Simulation summary

| formula | space group | system | theory | remark | result | experiment |
|---|---|---|---|---|---|---|
| Mg₁₁Ga₁₈S₃₆ | P1, #1 | - | r2SCAN meta-GGA | - | magnetization M 0.00 Bohr magnetons per atom | - |
| VF4 | C2/c | - | r2SCAN+U+rVV10 | - | shear modulus μ 15 GPa; modulus of elasticity 36 GPa | - |
| K₂Li₄Au₃ | I4/mmm, #139 | - | r2SCAN meta-GGA | - | formation energy -0.30 eV atom⁻¹ | - |
| K5AgPb3I12 | P2/m | - | HSEsol | - | density 4.32 g/cm^3 | - |
| Sc₅InN₅ | P4/mmm, #123 | - | r2SCAN meta-GGA | - | weighted surface energy γ̄ (Wulff shape) 0.53 J/m^2; dominant facet family's share of the equilibrium crystal shape (ECS) area 71 %; particle flatness (Wulff model) 5.19; elongation of the equilibrium morphology 1; sphericity of the Wulff shape 0.60; ΔEf (5 nm particle) -1.778 eV atom⁻¹ | - |
| Ru2ZnSn | P63/mmc | (10-11) surface | r2SCAN+rVV10 | - | γ_surf 1.75 J/m^2 | - |
| Sr2IrZn | R3m | - | r2SCAN+rVV10 | - | volume per atom 31.9 Å3/atom | - |
| Ca2PbZrO6 | R3 | - | r2SCAN meta-GGA | - | density 5.60 g/cm^3; formation energy with respect to competing phases 34 meV atom⁻¹; cohesion energy 5.72 eV atom⁻¹ | - |
| LiB | R-3m | - | r2SCAN+D4 | - | density 1.35 g/cm^3; formation energy with respect to competing phases 48 meV atom⁻¹; D(EF) 0.14 per eV per atom | - |
| scandium monosilicide (ScSi) | I4₁/amd, #141 | (001) slab | r2SCAN meta-GGA | on (001), next to Sc | dissociative adsorption barrier of gas-phase H₂ (r2SCAN) 0.35 eV; DFT-r2SCAN reaction barrier for H₂ dissociation from the adsorbed molecular precursor 0.54 eV; r²SCAN transition state energy for dissociative chemisorption of H₂ 0.35 eV; r²SCAN co-adsorption energy of adjacent H₂ fragments -0.45 eV | - |
| strontium metaborate (SrB₂O₄) | Pbcn, #60 | - | HSE06 hybrid DFT | - | calculated band gap Eg 6.94 eV | - |
| In2AlO4F | Pnma | - | r2SCAN+rVV10 | - | formation energy -2.50 eV atom⁻¹ | - |
| FeTeSe | P212121 | - | r2SCAN meta-GGA | - | magnetization M 0.00 Bohr magnetons per atom | - |
| zirconium(IV) chloride (ZrCl₄) | P2₁2₁2, #18 | - | r2SCAN+rVV10 | - | formation energy -2.13 eV atom⁻¹ | ZrCl4 (P2/c): formation enthalpy = -231.9 kcal/mol (298 K) |
| KMg₄Te₄I | P2₁3, #198 | - | HSE06 hybrid DFT | - | calculated Eg^dir 3.12 eV | - |
| AlZr₃GeSiSe₃ | Pmn2₁, #31 | - | r2SCAN meta-GGA | - | formation energy -1.15 eV atom⁻¹ | - |